* Cu in Fm-3m, #225, constant hydrostatic P = 8 GPa, tension ∥ [100], other σij relaxed, σ and ε referenced to the state under P alone: r2SCAN meta-GGA (remark: past the first instability in r2SCAN) H(ε = 40%) − H(ε = 0) in tension 546.6 meV/atom, H(ε = 42.5%) − H(ε = 0) in tension 599.2 meV/atom, H(ε = 45%) − H(ε = 0) in tension 651.4 meV/atom, H(ε = 47.5%) − H(ε = 0) in tension 702.7 meV/atom
* α-cristobalite SiO2(101) with 4.9 single silanols per nm², reaction O-Mo(NtBu)2(NMe2)* → O-MoH(NtBu)2* + MeN=CH2 (β-hydride elimination; following O-H* + Mo(NtBu)2(NMe2)2 → O-Mo(NtBu)2(NMe2)* + HNMe2; the grafted Mo is bonded to one O of the surface), 1.63 nm² cell: RPBE//r2SCAN+rVV10 (remark: not checked against measurements) energy barrier 2.42 eV, reverse barrier from the adsorbed products 0.54 eV, effective energy barrier including the desorption step (largest climb from any state to any later state) 2.42 eV
* interstitial O₂ molecule in amorphous In-Ga-Zn oxide (In:Ga:Zn = 5:1:3), at a site beside a void where it rests at charge 0 as a triplet O2 molecule, with O bonded to Zn at 2.47 Å, In at 2.64 Å, and O bonded to Zn at 2.40 Å: HSE06 (relaxed in HSE06) (remark: a learned potential made the glass; not checked against measurements, and a related check on crystals missed; one site in one model) (0/2−) thermodynamic transition level below the conduction band edge 0.71 eV
* lutetium-doped TiO₂ anatase (2 Lu in place of titanium and 1 vacant oxygen site in 16 formula units), lowest-energy arrangement identified, zero stress, space group P1, ideal anatase setting with a ≤ b, monodomain, clamped (constant-strain) response at 0 K: r2SCAN+rVV10 with PBEsol's Born charges and ε∞ (remark: this method missed its lab check; a very soft mode makes the permittivity uncertain along one axis; functionals disagree on whether it's polar; the cell is polar, so this may be a frozen ferroelectric's response) average static dielectric constant 66.6, static εr (E ∥ a) 117, static permittivity in the b direction 59.4, static dielectric constant along c 23.4